Calculated properties

crystal; symmetry; case; theory; remark; result
strontium-doped tetragonal Hf₀.₅Zr₀.₅O₂ (space group P42/nmc) with Sr on 3.12% of its cation sites and compensating vacancies on 1.56% of its O sites; -; εxx = εyy = +3% referred to the polar phase's (111) plane, this phase's own lowest-energy orientation, one SQS realization, Zr₁₆Hf₁₅SrO₆₃; LDA; "not checked against measurements; the tetragonal cell is distorted, and is tetragonal only on average"; average high-frequency dielectric constant ε∞ 5.21
amorphous HfO2 with 6.7 OH per nm²; -; "reaction Hf(NMe2)4 → HfC8H24N4(H)* (in which the surface's O-H bond parts, with what it took from the surface in brackets; Hf(NMe2)4 = tetrakis(dimethylamido)hafnium) at a full inhibitor layer of (dimethylamino)trimethylsilane (bound by SiMe3(NMe2) + H* → SiC3H9* + C2H7N; 2.5 per nm²), 1.19 nm² cell"; r2SCAN+rVV10; one patch of a glass that a learned potential made; "Bader charge of the reacting O atom at the transition state -1.32 e; Bader charge of the reacting H atom at the transition state 0.57 e; Bader charge of the reacting N atom at the transition state -1.22 e"
bixbyite In₂O₃; -; Al_In–C_O, charge +2, C1 symmetry, atom: the defect's Al, with 3 O, 1 C and 2 In as neighbours; r²SCAN; the structure may be metastable in r2SCAN; "highest single-atom vibrational wavenumber with all other atoms frozen 562 1/cm; middle principal Einstein frequency of the atom with the rest of the lattice held fixed 535 1/cm; Einstein wavenumber along the softest principal axis (all other atoms fixed) 434 1/cm"
cubic ordered Si₀.₅Ge₀.₅; F-43m; recoil event initiated on the silicon sublattice, primary knock-on atom with 4 bonds to Ge, initial velocity along [1 1 0.17], 28° from head-on with a bonded neighbor, aimed 0.5 Å wide of the Si atom 3.9 Å ahead, 144-atom system at 0 K; r2SCAN molecular dynamics; -; largest single-atom E_kin excluding the struck atom, following a recoil of 42.8 eV 8.3 eV
SrTiO₃-based perovskite alloy with 1 Na on the Sr sublattice and 1 F on the O sublattice per 4 formula units; -; lowest-energy configuration found, relaxed at zero stress, space group Cm, pseudocubic axes a ≤ b ≤ c, single domain, clamped, 0 K; GGA-PBEsol; "the same calculation in r2SCAN+rVV10 missed its lab check; a very soft mode makes the permittivity uncertain along one axis; functionals disagree over twofold along one direction; the cell is polar, so this may be a frozen ferroelectric's response; its symmetry isn't settled; omits the quantum motion that keeps real SrTiO3 non-polar"; "smallest principal value of the zero-frequency dielectric tensor 48.8; intermediate principal static dielectric constant 110; static dielectric constant κ along the highest-permittivity principal axis 423"
elementary step CH₃CO* + * → CH₃* + CO* on Ir(211); -; -; harmonic transition-state theory on optB88-vdW//rev-vdW-DF2; the same calculation in rev-vdW-DF2 missed its lab check on barriers; "log10(kf/s⁻¹) at 200 °C 3.7; log10(kf/s⁻¹) at 300 °C 5.4; log10(kf/s⁻¹) at 400 °C 6.6; log10 of the site-normalized backward rate constant in s⁻¹ at unit coverages, 300 °C -2.4"
fluorinated wurtzite ZnO(10-10), with 11.9 F per nm²; -; "surface Zn atom (bonded to 3 F and O, and to Cl of the adsorbate; 1.4 Å below the adsorbate-free surface's top heavy atom; Zn-F 1.94 to 2.03 Å, Zn-O 2.09 Å, Zn-adsorbate Cl 2.45 Å) beside reacted HfCl4 (split into Cl3Hf (on F, O and Zn) and Cl (on Zn)), at a coverage of 0.75/nm²"; r2SCAN on r2SCAN+rVV10 geometries; "the surface is metastable, as it has a lower form; other products may be lower"; "ground-state QTAIM charge of Zn 1.44 e; Bader charge on core-ionised Zn, counting the hole's positive charge 2.04 e"
Ni; -; Ge_Ni; GGA-PBEsol; the same calculation in RPBE missed its lab check; triply degenerate eigenvalue of the elastic dipole tensor (> 0 for dilatation of the crystal) 3.1 eV